Computed values

FeNdBa₂O₅ [Ima2] was studied in r²SCAN+U (remark: the crystal is unstable), where its energy to give off O2 equals 6.17 eV per molecule.
LuNaO₂ [R3̄m] was studied in PBEsol, at the ground state's structure, where its estimated depth of Ce³⁺'s 5d level below the conduction band equals 0.10 eV.
Pd6Al2Ge [P-62m] was studied in r²SCAN, where its net magnetic moment equals 0.0 μB per atom.
Within r²SCAN, PtSrF₆ [R3̄] is found to have a formation energy of -2.6 eV per atom.
Measurements on AlNaH4 (I41/a) find a density of 1.28 g/cm³ (tetragonal). AlNaH₄ [I4₁/a] was studied in GGA-PBE, where its density equals 1.28 g/cm³ and its cohesive energy equals 2.40 eV/atom.
Cs2CdGeI6 [Amm2] was studied in r²SCAN, where its formation energy equals -1.0 eV per atom.
Cd₃HgO₄ [C2] was studied in HSE, where its computed least direct gap equals 1.17 eV.
cubic SnCsBr₃ was studied in r²SCAN+rVV10, where its density equals 4.24 g/cm³, its energy above competing phases equals 6 meV/atom and its cohesive energy equals 3.09 eV/atom.
Within r²SCAN, ZnCs₄As₂ [R3̄m] is found to have a formation energy of -0.6 eV per atom.
Within GGA-PBEsol, TaPaO₅ [Pma2] is found to have a net magnetic moment of 0.0 μB per atom.
LiCsSe₂ [I4/mcm] was studied in r²SCAN, where its formation energy equals -1.1 eV per atom.
Within r²SCAN+rVV10, Mn₂KNS [I4mm] is found to have a formation energy of -0.8 eV per atom.